| compound | space group | system | functional | remark | result |
|---|---|---|---|---|---|
| VFe2C | Pna21 | under uniaxial strain of -1.5% in the [100] direction | r2SCAN | doubtful | volume 10.0 Å³ per atom |
| CuSn2Bi | P21/m | - | PBEsol | - | mean distance from the Cu site to its 9 nearest neighbours 2.908 Å |
| In8As3Sb5 | C222 | - | r2SCAN | - | volume 25.8 Å³ per atom |
| Rb2Sb2OSe3 | P1 | - | r2SCAN | - | shear modulus (Hill average) 5.76 GPa; Young's modulus (Hill average) 14.97 GPa; Poisson's ratio (Hill average) 0.298; longitudinal speed of sound in a polycrystal 2.227 km/s; transverse speed of sound in a polycrystal 1.194 km/s |
| Pb2Cd2S3Te | R3m | - | PBEsol | - | hole mass (harmonic mean over directions) 0.852 m_e |
| Ta2WFe | P4/mmm | AFM, alternating (100) planes | BLYP+SOC | - | net magnetic moment 0.00 μB per atom |
| C8H6N2O2Se4 | P-1 | +1.6% (100) biaxial strain | HSE06+D3(BJ) | doubtful | mean electron effective mass 0.87 electron masses |
| UNTe | P4/nmm | - | HSEsol | - | calculated band gap 0.00 eV |